DFT results

Crystal & Symmetry & Theory & Remark & Enthalpy of formation [eV atom⁻¹] \\
\hline
FePd & R-3m & r2SCAN & doubtful: it includes the strain energy of another functional's geometry & -0.02 \\
CdTiPt$_{6}$ & P4/mmm & rMS-RPBEl & doubtful: it includes the strain energy of another functional's geometry & -0.61 \\
HfCr$_{2}$N & Cmmm & PBEsol & - & -0.57 \\
ordered Zr$_{0.5}$Ti$_{0.5}$SeTe & P$\bar{3}$m1 & HSE06 & doubtful: it includes the strain energy of another functional's geometry & -1.17 \\
RuPd$_{3}$Co$_{2}$Si$_{3}$ & Amm2 & PBEsol & - & -0.51 \\
Hg$_{3}$GeS$_{2}$Se$_{2}$ & Cmmm & rSCAN & doubtful: it includes the strain energy of another functional's geometry & -0.10 \\
Mn$_{4}$GaPb$_{3}$ & R3 & SevenNet-l3i5 (machine-learned potential) & - & 0.33 \\
Sn$_{8}$Si$_{7}$C & R3m & PBEsol & - & 0.31 \\
ordered InP$_{0.875}$As$_{0.125}$ & Fmm2 & MACE-MPA-0+D3(BJ) (machine-learned potential) & - & -0.18 \\
Al$_{2}$B$_{2}$NAs$_{3}$ & Amm2 & PBEsol & - & 0.03 \\
ordered SrSn$_{0.5}$Ge$_{0.5}$P$_{2}$ & I$\bar{4}$ & HSE06 & - & -0.59 \\
Nb2Co8NiTi & P3m1 & r2SCAN & doubtful: it includes the strain energy of another functional's geometry & -0.07 \\
Mn$_{2}$Pd$_{3}$Au$_{3}$ & Pmmm & PBEsol & - & -0.20 \\
ordered LaAuAl$_{0.5}$In$_{0.5}$Ga$_{2}$ & Pmm2 & MACE-MPA-0 (machine-learned potential) & - & -0.64 \\
CuSnBi$_{2}$ & I$\bar{4}$2d & r2SCAN & - & 0.20 \\
AgAlSe2 & I4/mcm & PET-MAD-S 1.6 (machine-learned potential) & - & -0.59 \\
HfVMo2N2 & Amm2 & LDA & doubtful: it includes the strain energy of another functional's geometry & -0.93 \\
C6H9BF3NO & P21/c & r2SCAN+D4 & doubtful: it includes the strain energy of another functional's geometry & -0.81 \\
Fe$_{3}$RhPt$_{2}$ & P3m1 & rMS-RPBEl & doubtful: it includes the strain energy of another functional's geometry & 0.04 \\
Ca$_{3}$SeO$_{6}$ & R$\bar{3}$ & PBEsol & - & -2.24 \\
ordered Cd$_{0.125}$Hg$_{0.875}$S$_{0.75}$Se$_{0.25}$ & P3m1 & PBEsol & - & -0.23 \\
CaLaAgS$_{2}$Se & Cmcm & AM05 & doubtful: it includes the strain energy of another functional's geometry & -1.56 \\
VSi$_{4}$C$_{5}$ & R3m & LAK & doubtful: it includes the strain energy of another functional's geometry & -0.16 \\
Zr4TiRuN6 & Amm2 & PBEsol & - & -1.41 \\